Crystal  System  Method  Remark  Result
bare Pt(111)  one impact of a neutral 6.8 eV Xe atom, incident at 30° from the normal, on a line that passes 1.27 Å from Pt at the top and 1.59 Å from Pt at the top, slab at 0 K  r²SCAN molecular dynamics  not checked against measurements; one trajectory, not a mean  no. of slab bonds still broken at the end 0.00
pristine tungsten (110) surface  one impact of a neutral 15 eV Ar atom, incident along the normal, aimed at a point 0.1 Å from the middle of the widest gap between the top atoms, on a line that passes 1.57 Å from W at the top and 1.73 Å from W at the top, slab at 0 K  r²SCAN molecular dynamics  not checked against measurements; one trajectory, not a mean  no. of slab bonds still broken at the end 0.00
chlorine-terminated silicon (100) in the 2×1 reconstruction (one Cl at each end of every dimer)  one impact of a neutral 50 eV Ar atom, incident along the normal, aimed at a point 0.1 Å from the highest atom, which is Cl, on a line that passes 0.10 Å from Cl 1.9 Å above the top and 0.67 Å from Si at the top, slab at 0 K  r²SCAN molecular dynamics  not checked against measurements; one trajectory, not a mean  number of the slab's bonds left broken (between the atoms that remain, after relaxing) 8; number of new bonds in the slab (between the atoms that remain, after relaxing) 9
bare monoclinic HfO2(-111)  one impact of a neutral 5 eV H atom, incident along the normal, aimed at a point 0.1 Å from the highest Hf atom, on a line that passes 1.69 Å from O at the top and 0.10 Å from Hf 0.9 Å below the top, slab at 0 K  r²SCAN molecular dynamics  not checked against measurements; one trajectory, not a mean  no. of slab bonds still broken at the end 0.00